Calculated properties

formula & space group & case & functional & remark & effective mode energy in charge state 0, one-dimensional 0/-1 configuration coordinate [meV] & lattice relaxation energy in charge state -1, starting from the relaxed structure of charge state 0 [eV] & Huang–Rhys factor S for relaxation in charge state -1 from the geometry of charge state 0 & effective mode energy in charge state -1, one-dimensional 0/-1 configuration coordinate [meV] & emission bandwidth at 0 K for electron capture by a center of charge 0 [eV] \\
\hline
polar orthorhombic HfO$_{2}$ & #29 & Al incorporated on the Hf sublattice (AlHf), net spin 1 μB at charge 0 and 0 μB at charge -1 & r2SCAN meta-GGA & the same atoms are lower as another defect; such values missed their lab check & 26 & 1.30 & 34 & 33 & 0.57 \\